Simulation summary

Within rev-vdW-DF2, S2 Se2 V1 W1 (P3m1) ((0001)-plane biaxial strain: +2.4%) is found to have a calculated E_gap of 0.0 eV.

Within SevenNet-0 (machine-learned potential), Cu4 Ga4 Ir1 Ni1 (P4mm) (remark: doubtful: it relaxed to a cell whose proportions differ from the given one's by over 8%) is found to have an E_form of -0.1 eV atom⁻¹.

Cu5 Ni1 (P4/mmm) (uniaxially strained by +1% along [100]) was studied in PBEsol, where its atomic volume equals 11 A^3/atom.

Rh1 Ru5 (C2/m) was studied in r2SCAN, where its atomic volume equals 14 A^3/atom.